SnGe$_3$Si in No. 44, neutral Si vacancy (V$_{\mathrm{Si}}$) (site 1 of 2), 30-atom cell
functional: HSE06 hybrid DFT
N(E) within ~0.4 eV of E$_F$: 0.153 states/eV per atom

L12 AuCu$_3$ in No. 221, Hf atom occupying a Cu lattice site (Hf$_{\mathrm{Cu}}$), 1 in 24
functional: r2SCAN meta-GGA
N(E) within ~0.4 eV of E$_F$: 0.312 states/eV per atom

Co$_2$Sn$_{13}$ in No. 2, Pb atom occupying a Sn lattice site (Pb$_{\mathrm{Sn}}$) (site 1 of 7), 1 in 26
functional: vdW-DF3-opt2
N(E) within ~0.4 eV of E$_F$: 0.452 states/eV per atom

Ni$_2$AuCu in No. 119, neutral Au-on-Ni antisite defect (Au$_{\mathrm{Ni}}$) (site 1 of 2), 32-atom cell
functional: r2SCAN meta-GGA
N(E) within ~0.4 eV of E$_F$: 0.824 states/eV per atom
spin polarization near E$_F$: -59.82 %
net magnetic moment of the simulation cell (spin only): 8.61 μB
maximum spin magnetic moment on a single atom: 0.728 μB

Cr$_3$N$_2$ in No. 12, O atom occupying a N lattice site (O$_{\mathrm{N}}$) (site 2 of 3), 1 in 18
functional: r²SCAN+rVV10
N(E) within ~0.4 eV of E$_F$: 0.775 states/eV per atom

MgIn$_2$Ru$_3$Co$_6$C$_3$ in No. 12
functional: r2SCAN meta-GGA
N(E) within ~0.4 eV of E$_F$: 0.465 states/eV per atom
spin polarization near E$_F$: -32.80 %
maximum spin magnetic moment on a single atom: 1.036 μB

Ti$_2$Ta$_5$ in No. 139, neutral Ta vacancy (V$_{\mathrm{Ta}}$) (next to 8 Ta), 35-atom cell
functional: vdW-DF2
N(E) within ~0.4 eV of E$_F$: 1.454 states/eV per atom

HfTiMoSi$_6$ in No. 3, Zr atom occupying a Hf lattice site (Zr$_{\mathrm{Hf}}$), 1 in 4
functional: DFT (PBEsol)
N(E) within ~0.4 eV of E$_F$: 0.293 states/eV per atom

Ba2CaRuO6 in Fm-3m
functional: PBEsol+SOC
remark: not the ground state
N(E) within ~0.4 eV of E$_F$: 0.414 states/eV per atom
maximum spin magnetic moment on a single atom: 1.156 μB
largest magnitude of the atomic orbital moment μ$_L$: 0.065 μB

hexagonal tantalum diboride
functional: DFT (PBEsol)
N(E) within ~0.4 eV of E$_F$: 0.309 states/eV per atom

CrAu8Ag2 in P-1
functional: HSE06 hybrid DFT
remark: not the ground state
N(E) within ~0.4 eV of E$_F$: 0.253 states/eV per atom
spin polarization near E$_F$: 6.19 %
maximum spin magnetic moment on a single atom: 4.138 μB

Mo5RuIrAl in Pmm2, neutral Ir vacancy, 32-atom cell
functional: rev-vdW-DF2
N(E) within ~0.4 eV of E$_F$: 0.754 states/eV per atom

Ti$_2$MnIn in No. 123, Zn atom occupying an In lattice site (Zn$_{\mathrm{In}}$), 1 in 8
functional: HSE06 hybrid DFT
N(E) within ~0.4 eV of E$_F$: 0.370 states/eV per atom

Ga2Al6N5P3 in Cm, Ge substituting for P (site 1 of 3), 1 in 9
functional: DFT (PBEsol)
N(E) within ~0.4 eV of E$_F$: 0.135 states/eV per atom

SmRh in No. 221
functional: DFT (PBEsol)
N(E) within ~0.4 eV of E$_F$: 4.310 states/eV per atom
spin polarization near E$_F$: 87.93 %
maximum spin magnetic moment on a single atom: 5.433 μB

Nb$_2$Pd$_9$Bi in No. 123
functional: HSE12s
N(E) within ~0.4 eV of E$_F$: 0.459 states/eV per atom

ScTi$_2$InC in No. 10, Mg atom occupying a Sc lattice site (Mg$_{\mathrm{Sc}}$), 1 in 6
functional: DFT (PBEsol)
N(E) within ~0.4 eV of E$_F$: 0.646 states/eV per atom

D022 NbPd$_3$, Ru atom occupying a Pd lattice site (Ru$_{\mathrm{Pd}}$) (site 2 of 2), 1 in 27
functional: r²SCAN+rVV10
N(E) within ~0.4 eV of E$_F$: 0.490 states/eV per atom

5H-CaAlSi in No. 187, As atom occupying a Si lattice site (As$_{\mathrm{Si}}$) (site 3 of 3), 1 in 20
functional: r²SCAN+SOC
N(E) within ~0.4 eV of E$_F$: 0.310 states/eV per atom

Ba$_4$SrCa$_2$ in No. 166
functional: DFT-LDA
N(E) within ~0.4 eV of E$_F$: 1.464 states/eV per atom

HfZrSn in No. 157
functional: SOGGA
N(E) within ~0.4 eV of E$_F$: 0.582 states/eV per atom

TiRhPtZn in No. 119, Mn atom occupying a Rh lattice site (Mn$_{\mathrm{Rh}}$), 20% Mn
functional: r2SCAN meta-GGA
N(E) within ~0.4 eV of E$_F$: 0.408 states/eV per atom
spin polarization near E$_F$: -10.47 %
net magnetic moment of the simulation cell (spin only): 3.108 μB
maximum spin magnetic moment on a single atom: 3.764 μB

Nb$_4$AlGeC$_2$ in No. 187
functional: BEEF-vdW
N(E) within ~0.4 eV of E$_F$: 0.428 states/eV per atom

MnCo5Al4 in P4/mmm, neutral Al vacancy (site 2 of 2), 40-atom cell
functional: r2SCAN meta-GGA
N(E) within ~0.4 eV of E$_F$: 0.524 states/eV per atom
spin polarization near E$_F$: 24.68 %
maximum spin magnetic moment on a single atom: 3.212 μB